First-principles data

crystal, case, functional, remark, lowest activation energy for migration along the boundary minus that in the bulk [eV], "migration barrier in the easiest direction minus the bulk's, plus the segregation energy [eV]"
diffusion of the Si self-interstitial along the coincidence interface of Si-terminated NiSi2(111) with N-terminated TiN(111), "surface cell ratio 7:12, misorientation 10.9°, ε1 = -2.8% and ε2 = -2.8% in TiN", r2SCAN, "this method missed its lab check; an idealized interface; the defect's lowest form includes an antisite, and might come apart", 0.38, -3.72